Calculated properties

YAl3N4 (Cm, #8), Zr_{Y}, alloy with ordered site occupancies by HSE06 hybrid DFT -> nearest-neighbour distance dNN of Zr (neighbour: N), charge +1 1.99 Å, Δr(Zr) from the lattice site, q = +1 0.01 Å
tritantalum pentanitride (Cmcm, #63), Zr_{Ta}, Wyckoff position 4c, coordinated by 6 N at an average distance of 2.08 Å by HSE06 hybrid DFT -> nearest-neighbour distance dNN of Zr (neighbour: N), charge +3 2.10 Å, Δr(Zr) from the lattice site, q = +3 0.16 Å